DFT results

DFT (r2SCAN) predicts that C substituting for Si (site 2 of 4) in HfTi4Mo3Si8 (space group Pmm2) (1 in 16) has a substitutional energy of 0.74 eV.

HISS gives neutral hydrogen in an interstitial position (H_i) in CaSc2Zr3N6 (space group P-1) (36-site supercell) an electronic density of states near the Fermi level (within about 0.4 eV) of 0.146 states/eV per atom.

HISS+SOC predicts that the (100) surface of IrGe (space group Pnma) (5.6 Å film) (remark: doubtful: it includes the strain energy of another functional's geometry) has a surface energy σ of 2.58 J/m2.

hybrid DFT (HSE06) predicts that the (11-20) surface of Al4P3As (space group P3m1) (5.8 Å film) has a conduction band minimum below the vacuum level of 4.22 eV.

HSE12s gives the (001) surface plane of AlSiP3 (space group Pnma) (12.1 Å thick) a conduction band minimum below the vacuum level of 4.56 eV.

DFT (r2SCAN) predicts that the (010) surface plane of Ta11Nb (space group Cmmm) (13.9 Å thick) has a mean NN distance of 2.804 angstrom, a separation of the film's two opposite outermost atomic planes of 11.54 angstrom and a separation of the closest pair of atoms of 2.773 angstrom.

MACE-MPA-0 (machine-learned potential) gives BaSrCu2Ge6 (space group Amm2) a formation energy of -0.33 eV per atom.

DFT (PBEsol) predicts that the (11-20) surface plane of TiW6 (space group R-3) (5.9 Å thick) has an E_vac − E_F of 4.56 eV.

hybrid DFT (HSE06) gives the (11-20) surface plane of MgScIr2Ga2 (space group P-3m1) (4.3 Å thick) (remark: doubtful) an E_vac − E_F of 4.10 eV.

r2SCAN+rVV10 gives a lead-on-indium substitution (PbIn) (site 5 of 8) in In8PAs7 (space group Cm) (1/16 substitution) a substitutional energy of 1.39 eV.

DFT (PBEsol) predicts that Ga substituting for Co in FeCoAl2 (space group P4/mmm) (1 in 8) has a lattice parameter along the a axis of 4.006 angstrom, a lattice parameter c of 2.875 angstrom, a mean dopant-site bond length (CN = 8) of 2.573 angstrom and a relative change in volume per atom of 1.559 %.

hybrid DFT (HSE06) predicts that neutral hydrogen in an interstitial position (H_i) in Mo3Zn (space group Pm-3n) (Mo-rich limit, 32-atom supercell) (remark: doubtful: it includes the strain energy of another functional's geometry) has a defect formation energy of -0.11 eV.

DFT (r2SCAN) predicts that a neutral calcium-on-gallium antisite (CaGa) in CaAu6Ga2 (space group P-31m) (27-site supercell) has a mean outward NN displacement Δr around the defect of 0.198 angstrom and a maximum displacement of a host atom from its unrelaxed position of 0.226 angstrom.

DFT (r2SCAN) gives a zinc-on-aluminum substitution (ZnAl) (11-fold site) in ZrPdAl5 (space group P4/mmm) (1/20 substitution) a lattice parameter along the a axis of 4.216 angstrom, a lattice parameter c of 6.728 angstrom, a mean dopant-site bond length (CN = 11) of 2.837 angstrom and a relative change in volume per atom of -0.260 %.

DFT (PBEsol) gives the (100) surface of BaIrRhP2 (space group I-4m2) (7.8 Å film) (remark: doubtful: the cells may differ in a second way, such as a distortion that only some of them made, so their differences needn't come from the stated change) a surface energy σ of 1.10 J/m2.

DFT (PBEsol) gives BaLa3 (space group P4/mmm) a C13 of 12.89 GPa, a C33 of 35.73 GPa, a C44 of 16.82 GPa, a ν_VRH of 0.223, a longitudinal sound speed in the polycrystalline material of 2.508 km s⁻¹ and a polycrystalline transverse sound velocity of 1.498 km s⁻¹.